Ag in R-3m
functional: r2SCAN
a-axis lattice constant: 2.908 Å
c lattice constant: 21.32 Å
mass density: 10.33 g/cm3
average nearest-neighbour interatomic distance: 2.902 Å
separation of the closest pair of atoms: 2.902 Å
experiment: Ag (Fm-3m): density = 10.5 g/cm³ (pure)

(11-20) CoMnPb surface in P6_3/mmc, 9.0 Å thick film
functional: PET-OMat-S (machine-learned potential)
specific surface energy: 0.29 J/m²

MgZnO2 in Pmn21, neutral Mg vacancy, 32-atom cell, from the pure elements
functional: MACE-MPA-0 (machine-learned potential)
formation energy: 6.72 eV

O4SbY in P2/c
functional: PW91
electron effective mass: 0.42 m₀

(10-10) AlInS3 surface in P6_3/mmc, 13.5 Å thick film
functional: LDA
ionization energy: 5.73 eV

antimony telluride, substitutional Br impurity at the Te site (Br_Te) (6-fold site) in a sheet, dopant: Br, 8.33%
functional: PW91
electron work function: 3.93 eV

gallium phosphide in I-4m2, substitutional Zn impurity at the Ga site (Zn_Ga), +2.4% biaxial strain in the (001) plane, 1/16 doping
functional: PET-OMat-S (machine-learned potential)
substitutional energy: 0.56 eV

Ba2CaMoO6 in I4/m, neutral vacancy on the O sublattice (V_O) (6-fold site), supercell size: 30 atoms
functional: r2SCAN
average outward breathing displacement of the defect's nearest neighbours: 0.086 Å
largest displacement of a host atom: 0.332 Å